Computed values

When an O atom (bonded to 1 In, 1 Ga and 1 Zn; 2.49 Å from the defect) at an O vacancy holding two H (charge 0; as two H on metals; the missing O was bonded to 1 Ga and 2 Zn; nearest metals Zn at 1.7 Å, Ga at 2.2 Å, Zn at 2.6 Å, Zn at 3.3 Å and Ga at 3.7 Å) in reduced-density amorphous InGaZnO4 (ρ = 5.53 g cm⁻³) is calculated with HSE06 on r2SCAN geometries (remark: such values missed their lab check; a learned potential made the glass; includes a lasting rearrangement of the glass), the quadrupole coupling C_Q of ¹⁷O is 5.75 MHz.